DFT results

Calculations on a Si dangling bond (backed by two Ge and one O) with added S near the interface of HfO2/SiO2 on Si0.75Ge0.25(001) strained to Si (0.4 Å into the Si0.75Ge0.25 from interface 4, the lower (001) face of Si0.75Ge0.25 against SiO2) with HSE (remark: one site in one model) yield a net spin moment (charge state -1) of 0.00 μB, a length of the S atom's shortest bond, to Si (charge state -1) of 2.029 Å and an intrinsic atomic orbital (IAO) charge of the S atom (charge state -1) of -0.66 e.
Calculations on V_O defect in the interface region of SiO2 on Si(111) (d = 2.5 Å from interface 2 into a-SiO2, local coordination 2 × Si) with HSE (remark: one site in one model) yield a net spin moment (charge state +2) of 0.00 μB and a shortest distance across the vacancy, Si-Si (charge state +2) of 4.81 Å.
With HSE, we obtain for a Si vacancy near the interface of SiO2 on 4H-SiC(11-20) (in 4H-SiC, d = 3.8 Å from interface 2, site CN = 4 (C)) (remark: one site in one model) a net spin moment (charge state -4) of 0.00 μB and a shortest distance across the vacancy, C-C (charge state -4) of 3.33 Å.
Calculations on interstitial H atom in the vicinity of the a-SiO2/a-InGaZnO4 interface (distance to interface 2 = 6.0 Å, in a-InGaZnO4, CN(O) = 1 at q = +1, CN(In) = 1 and CN(Zn) = 1 at q = -1) with HSE (remark: one site in one model) yield a net spin moment (charge state -1) of 0.00 μB, a length of the H atom's shortest bond, to Zn (charge state -1) of 1.7 Å and an intrinsic atomic orbital (IAO) charge of the H atom (charge state -1) of -0.39 e.
Calculations on a vacancy of Zr in free-standing monolayer ZrNCl (β) with HSE (remark: such sites, shapes and spins missed their lab check) yield a net spin moment (charge +2) of 0.0 μB, a net spin moment (charge +1) of 1 μB, a net spin moment (charge 0) of 0.0 μB, a net spin moment (charge -1) of 1 μB and a net spin moment (charge -2) of 0.0 μB.
With HSE, we obtain for a Si vacancy near the interface of HfO2 on Si(001) (3.1 Å into the Si from interface 1, the upper (001) face of Si against HfO2, at a site bonded to 4 Si) (remark: one site in one model) a net spin moment (charge state -1) of 1 μB, a shortest distance across the vacancy, Si-Si (charge state -1) of 2.62 Å and a largest Hirshfeld spin of one atom, on Si (charge state -1) of 0.41 μB.
Calculations on O vacancy in the vicinity of the a-SiO2/a-Al2O3 interface (d = 0.5 Å from interface 2 into a-Al2O3, local coordination 3 × Al) with HSE (remark: one site in one model) yield a net spin moment (charge state +1) of 1 μB, a shortest distance across the vacancy, Al-Al (charge state +1) of 2.97 Å and a largest Hirshfeld spin of one atom, on Al (charge state +1) of 0.53 μB.
With HSE, we obtain for near-interface W_Ga plus H in an a-HfO2/a-InGa3Zn2O8 stack (4.0 Å deep in a-InGa3Zn2O8, measured from interface 1) (remark: one site in one model) a net spin moment (charge state +4) of 0.00 μB.
With HSE, we obtain for interstitial H near the interface of amorphous HfO2 on amorphous SiO2 (3.8 Å into the amorphous HfO2 from interface 1, bonded to 1 O at charge +1, bonded to 3 Hf at charge -1) (remark: one site in one model) a net spin moment (charge state 0) of 1 μB, an intrinsic atomic orbital (IAO) charge of the H atom (charge state 0) of 0.02 e and a largest Hirshfeld spin of one atom, on H (charge state 0) of 0.61 μB.
Calculations on V_O with added S near the a-Al2O3/a-InGaZnO4 interface (6.4 Å deep in a-InGaZnO4, measured from interface 1) with HSE (remark: one site in one model) yield a net spin moment (charge state 0) of 0.00 μB, a length of the S atom's shortest bond, to Zn (charge state 0) of 2.346 Å and an intrinsic atomic orbital (IAO) charge of the S atom (charge state 0) of -0.48 e.
With HSE, we obtain for an adatom of W on free-standing monolayer WS2 (2H) under 2% biaxial compression (remark: the same atoms are lower as another defect; such sites, shapes and spins missed their lab check) a net spin moment (charge +1) of 5 μB and a net spin moment (charge 0) of 6 μB.
With HSE, we obtain for free-standing GaS monolayer with H at the S site (remark: such sites, shapes and spins missed their lab check) a net spin moment (charge +1) of 0.0 μB, a distance from the H atom to its nearest neighbour, Ga (charge +1) of 1.85 Å, a Bader charge of the H atom (charge +1) of -0.47 e, a net spin moment (charge 0) of 1 μB, a distance from the H atom to its nearest neighbour, Ga (charge 0) of 1.67 Å and a Bader charge of the H atom (charge 0) of -0.44 e.